When HfAlIr2 in Fm-3m is calculated with r2SCAN, the crystallographic density D<sub>x</sub> is 15.64 g/cm^3, the mean NN distance is 2.730 Å, the lattice parameter a is 6.304 Å and the average Al-site bond length (8 nearest neighbors) is 2.730 Å.
We ran r2SCAN on trigonal As<sub>6</sub>Hg<sub>6</sub>RaSr<sub>2</sub> in #162 and found that its crystallographic density D<sub>x</sub> is 8.287 g/cm^3, its mean NN distance is 2.806 Å, its lattice parameter a is 7.896 Å, its c lattice constant is 7.624 Å and its average Hg-site bond length (4 nearest neighbors) is 2.787 Å.
When orthorhombic InNi in #65 (P = 9 GPa) is calculated with PBEsol, the crystallographic density D<sub>x</sub> is 10.22 g/cm^3, the mean NN distance is 2.633 Å and the average In-site bond length (12 nearest neighbors) is 2.771 Å.
When B2 AgSc (+0.5% isotropic strain within the (001) plane) is calculated with PBEsol, the crystallographic density D<sub>x</sub> is 6.542 g/cm^3, the mean NN distance is 2.932 Å, the min. Ag–1NN distance is 2.932 Å, the longest Ag bond length in the first coordination shell is 2.932 Å and the lattice strain perpendicular to the (001) planes is -0.771 %.
We ran PBEsol on monoclinic HfO<sub>4</sub>Ti in #7 and found that its crystallographic density D<sub>x</sub> is 7.533 g/cm^3, its mean NN distance is 1.910 Å, its lattice parameter a is 4.927 Å, its b lattice parameter is 4.943 Å, its c lattice constant is 5.294 Å and its β (conventional cell) is 96.83 °. Experimentally, HfO4Ti (Pbcn) has a density of 7.21 g/cm³.
When VGa2 in P6222 is calculated with r2SCAN, the crystallographic density D<sub>x</sub> is 7.111 g/cm^3, the mean NN distance is 2.562 Å, the lattice parameter a is 4.863 Å, the c lattice constant is 6.512 Å and the average Ga-site bond length (10 nearest neighbors) is 2.725 Å.
When LiGaSe2 in Pccm is calculated with r2SCAN+D3(BJ), the crystallographic density D<sub>x</sub> is 4.198 g/cm^3, the mean NN distance is 2.470 Å, the lattice parameter a is 5.027 Å, the b lattice parameter is 6.078 Å and the c lattice constant is 6.074 Å. In the lab, LiGaSe2 (Pna21) shows a density of 4.24 g/cm³ (single crystal, calculated from X-ray cell).
When monoclinic BC<sub>2</sub>Ca<sub>3</sub>Ge<sub>3</sub>La<sub>6</sub> in #12 is calculated with r2SCAN, the crystallographic density D<sub>x</sub> is 5.028 g/cm^3, the mean NN distance is 2.699 Å, the lattice parameter a is 12.38 Å, the b lattice parameter is 7.283 Å, the c lattice constant is 8.841 Å and the β (conventional cell) is 91.25 °.
When monoclinic As<sub>2</sub>Br<sub>2</sub>SeTe in #6 is calculated with HSE06+D3, the crystallographic density D<sub>x</sub> is 5.005 g/cm^3, the mean NN distance is 2.653 Å, the lattice parameter a is 6.595 Å, the b lattice parameter is 3.853 Å, the c lattice constant is 6.741 Å and the β (conventional cell) is 91.21 °.
We ran r2SCAN on cubic Ag<sub>3</sub>HfNaTe<sub>4</sub> in #215 and found that its crystallographic density D<sub>x</sub> is 5.870 g/cm^3, its mean NN distance is 2.796 Å, its lattice parameter a is 6.641 Å and its average Hf-site bond length (4 nearest neighbors) is 2.731 Å.
When tetragonal Ge<sub>3</sub>Si in #115 is calculated with r2SCAN, the crystallographic density D<sub>x</sub> is 4.633 g/cm^3, the mean NN distance is 2.419 Å, the lattice parameter a is 3.966 Å, the c lattice constant is 5.606 Å and the average Si-site bond length (4 nearest neighbors) is 2.409 Å.
When Hg3Zn3Se5Te in P3m1 is calculated with r2SCAN, the crystallographic density D<sub>x</sub> is 6.750 g/cm^3, the mean NN distance is 2.539 Å, the lattice parameter a is 4.228 Å, the c lattice constant is 20.99 Å and the average Hg-site bond length (4 nearest neighbors) is 2.669 Å.